hafnon (HfSiO<sub>4</sub>), Si-on-Hf antisite paired with a Si-on-Hf antisite, charge +2, spin 1, about C1 symmetry, nucleus: O with 1 Si at 1.67 Å and 1 Hf at 2.16 Å, 2.84 Å from the atom with the most spin; DFT-HSE06; ¹⁷O Fermi contact term -28.4 MHz; anisotropic part b of the ¹⁷O hyperfine interaction (A∥ = a<sub>iso</sub> + 2b) -62.9 MHz; ¹⁷O NQCC -13.6 MHz; EFG asymmetry parameter η 0.64; net unpaired spin inside the atomic Voronoi polyhedron 0.824 electrons; s contribution to the site's PAW-sphere spin magnetisation 0.013 electrons
CHCHCH/Rh(100); rev-vdW-DF2; net atoms-in-molecules (AIM) charge of the adsorbate -0.35 e; ΔΦ upon adsorption (1 adsorbate per 1.16 nm²) -0.41 eV; highest harmonic wavenumber of the adsorbate 2994 cm⁻¹
OH-terminated 4H-SiC(0001) (one OH per surface Si atom), band of the Si-O stretch of OH bonded to Si (the higher in wavenumber of 2 such; one mode per cell) at the reacting site before the step O-H* + MoO2Cl2 → O-MoO2Cl* + HCl, 1.0 nm² cell; DFT-PBEsol (remark: an idealized termination); harmonic vibrational frequency 899 cm⁻¹
WN (Pm-3m), Os on W's site; optB86b-vdW on r²SCAN geometries (remark: not checked against measurements); solution energy of Os relative to bulk Os and bulk W 1.74 eV
a shorted capacitor of tetragonal (P4mm) KNbO3 (001) between Rh-ended RhAl(001) electrodes, 16 cation planes thick, ending in NbO2 below and KO above, CsCl-type RhAl strained to fit the film, abrupt single-domain model, polarized toward the top interface, reached by spontaneous reversal from the opposite polarity; r²SCAN+rVV10 (remark: not checked against measurements; the electrode is strained by up to 5.6%; sensitive to the k-mesh; carriers spilled into the film in r2SCAN+rVV10, so barriers and fields reflect a pinned band edge, not the interface); electric displacement D at the film center 35.1 μC/cm²
monoclinic HfO2 (P21/c), In on Hf's site next to Y on Hf's site, charge -1, spin 1/2, about C1 symmetry, nucleus: O with 2 Hf at 2.14 to 2.18 Å, 1 In at 2.19 Å and 1 Y at 2.32 Å, 2.47 Å from the atom with the most spin; PBEsol on HSE06 geometries (remark: this charge is never the stable one; the sign means little, as η is near 1); ¹⁷O NQCC -1.84 MHz
rutile GeO2 (P42/mnm), vanadium (V, which isn't a vacancy) on Ge's site, charge -1, spin 1, about D2h symmetry, nucleus: Ge with 6 O at 1.84 to 1.93 Å, 2.87 Å from the atom with the most spin, mean of 2 alike; DFT-HSE06 (remark: the isotropic part lacks core polarization); ⁷³Ge Fermi contact hyperfine interaction -13.1 MHz; uniaxial part (A∥ − A<sub>iso</sub>)/2 of the Ge-73 hyperfine tensor -0.17 MHz
α-Al<sub>2</sub>O<sub>3</sub>(0001) hydroxylated to 15.3 bridging OH/nm², reaction O-H* + WCl6 → O-WCl5* + HCl (first ligand exchange), 1.37 nm² cell; HSE06-D3(BJ)//r²SCAN+rVV10 (remark: the saddle covers only a later part of the step); theoretical E<sub>LUMO</sub> − E<sub>HOMO</sub> of the thin slab in the TS configuration (surface states counted) 2.51 eV
Ni<sub>3</sub>Si (nickel silicide) (Pm-3m, #221), vacancy-mediated Pt diffusion, on Ni's site, paired with a vacancy of Ni; PBEsol on r²SCAN geometries (remark: not checked against measurements); E<sub>b</sub>(solute–vacancy), with E<sub>b</sub> > 0 for attraction 0.21 eV
AbC CbA antiparallel heterostructure with CdCl<sub>2</sub> as the upper layer and HfSe<sub>2</sub> as the lower layer, sites lettered from the bottom, anions in capitals, strained to a common lattice; optB86b-vdW (remark: not checked against measurements; sensitive to the choice of valence shells); stacking energy ΔE<sub>stack</sub> relative to the AbC AcB registry 65.73 meV per unit cell; interlayer distance between facing atomic planes 3.631 Å
thermal-mode ALD of TiN, step 1 Ti(C<sub>6</sub>H<sub>6</sub>)<sub>2</sub>, step 2 NH<sub>3</sub>, on the TiN(100) growth surface with both N and Ti in the terminating layer, doses: 10 Pa for 2 s then 100 Pa for 10 s, with 5 s purges; a mean-field microkinetic model on optB88-vdW//rev-vdW-DF2 (worse than guessing on published processes) (remark: this model missed its lab check; the model lacks some of a nitride's states, so a lack of growth may be false; growth from the precursor alone may be false; the model has no sink for the precursor's carbon, so any that stays limits growth; self-limited growth); net N growth per cycle at 300 °C 1.2 atoms/nm²; net Ti growth per cycle at 300 °C 1.2 atoms/nm²; net N growth per cycle at 400 °C 1.3 atoms/nm²; net Ti growth per cycle at 400 °C 1.3 atoms/nm²
Ti(N(CH3)2)2Cl2 adsorbed on Si-terminated C54-TiSi2(111) precovered with 13.9 H per nm², 1.36 nm² cell; r²SCAN+rVV10//rev-vdW-DF2 (remark: the same calculation in rev-vdW-DF2 missed its lab check on clean surfaces; the surface itself rearranges; may include a further rebuilding of the surface); adsorption energy, with more negative values meaning stronger binding -0.69 eV
the reactant complex of the gas-phase ligand exchange HfH3I + SiH4 → HfH4 + SiH3I, singlet; PBE0-D3(BJ)//ωB97X-D3(BJ) (remark: not checked against measurements); enthalpy at 298 K with respect to the infinitely separated reactants -39.6 kJ/mol
Ta<sub>2</sub>N (tantalum nitride) (P-31m, #162), Ar trapped at a vacancy of Ta, Ar next to 4 N and 5 Ta; DFT-r2SCAN; shortest Ar-N interatomic distance 2.46 Å; shortest Ar-Ta interatomic distance 2.60 Å; off-centre distance of argon from the closest ideal tantalum site (vacated) 0.74 Å
short-circuited Mo(110)/wurtzite Al<sub>0.67</sub>Sc<sub>0.33</sub>N(0001)/Mo(110) capacitor, 8 cation planes thick, ordered alloy with zigzag chains of the rarer cation, bcc Mo strained to fit the film, abrupt single-domain model, with Pt in place of the metal of the electrode's first plane at its top interface; LDA on r²SCAN+rVV10 geometries (remark: not checked against measurements; an electrode reconstructed); ΔΦ<sub>Bn</sub> (mean of top and bottom interfaces, up minus down polarization) -0.23 eV; energy difference between polarization states (up minus down) -1.46 J/m^2
pristine Co(0001), surface Co atom (bonded to 9 Co, and to S of the adsorbate; 0.1 Å above the adsorbate-free surface's top heavy atom; one of 3 alike) beside reacted COS (split into CO (on Co) and S (on Co)), coverage 1.19 per nm²; RPBE ΔSCF on r²SCAN+rVV10 geometries (remark: its lab check passed, but had no case like this; other products may be lower; about the mean of a spin-split line); Co 2p3/2 binding energy shift relative to the substrate peak -0.09 eV